Computed values

- orthorhombic LiSrLaS₃ (No. 62): r²SCAN theoretical minimum vertical gap between the valence and conduction bands 2.32 eV
- rhombohedral K₃Sc₃SnS₈ (No. 166): HSE theoretical minimum vertical gap between the valence and conduction bands 1.51 eV, theoretical band gap in the presence of spin-orbit coupling 1.48 eV, theoretical SOC-corrected minimum direct gap 1.48 eV
- orthorhombic ZrSnSe₄ (No. 36): HSE theoretical minimum vertical gap between the valence and conduction bands 1.07 eV, theoretical band gap in the presence of spin-orbit coupling 1.01 eV, theoretical SOC-corrected minimum direct gap 1.05 eV
- monoclinic VHCl₄ (No. 15): HSE theoretical minimum vertical gap between the valence and conduction bands 2.79 eV
- monoclinic Tl₃NpV₂S₆ (No. 12): HSE theoretical minimum vertical gap between the valence and conduction bands 1.10 eV
- orthorhombic RbCaI₃ (No. 63): HSE theoretical minimum vertical gap between the valence and conduction bands 4.75 eV, theoretical band gap in the presence of spin-orbit coupling 4.32 eV, theoretical SOC-corrected minimum direct gap 4.47 eV
- Sr3Al2P4 (C2/c): GW (G₀W₀@r2SCAN) theoretical minimum vertical gap between the valence and conduction bands 2.35 eV, renormalisation factor Z at the valence-band maximum 0.76, Z(CBM) 0.79, theoretical band gap in the presence of spin-orbit coupling 2.35 eV, theoretical SOC-corrected minimum direct gap 2.35 eV
- triclinic C₁₄H₁₈Cl₂CrN₂ (No. 2): HSE theoretical minimum vertical gap between the valence and conduction bands 3.99 eV
- monoclinic ordered Rb₀.₄Na₀.₆I (No. 12): HSE theoretical minimum vertical gap between the valence and conduction bands 4.57 eV, theoretical band gap in the presence of spin-orbit coupling 4.29 eV, theoretical SOC-corrected minimum direct gap 4.29 eV
- C12H8MnN6O5 (P-1): HSE theoretical minimum vertical gap between the valence and conduction bands 3.18 eV
- triclinic C₃₆H₃₀As₂N₂O₄Pd (No. 2): HSE theoretical minimum vertical gap between the valence and conduction bands 3.95 eV, theoretical band gap in the presence of spin-orbit coupling 3.83 eV
- orthorhombic La₂GdSbO₇ (No. 74): HSE theoretical minimum vertical gap between the valence and conduction bands 4.54 eV, theoretical band gap in the presence of spin-orbit coupling 4.36 eV